{"compound": "AgSn", "space_group": "R-3m", "method": "DFT (PBE)", "N(E) within ~0.2 eV of E_F [states/eV per atom]": 0.344}